Computed values

r²SCAN run on niobium boride Nb5B6 (Cmmm), dilute Be impurity finished: enthalpy of solution of Be = -0.40 eV, Be solution enthalpy at saturation = 0.06 eV, ΔV_rel(Be) = 2.5 Å³